Computed values

According to MS-PBEl, rhombohedral CuGa2Hf4Zn (R-3m) has a density of states within about 0.4 eV of the Fermi level of 0.612 states/eV per atom.
At the PBEsol level, tetragonal AuIn2 (I4/mcm) shows a density of states within about 0.4 eV of the Fermi level of 0.363 states/eV per atom.
According to TASK, hexagonal GaNbTa (P63/mmc) has a density of states within about 0.4 eV of the Fermi level of 0.633 states/eV per atom.
According to r2SCAN, tetragonal Co2PtTi (P4/mmm) (remark: doubtful) has a density of states within about 0.4 eV of the Fermi level of 0.543 states/eV per atom, a spin polarisation near the Fermi level of -82.95 % and a largest spin moment on one atom of 1.400 μB.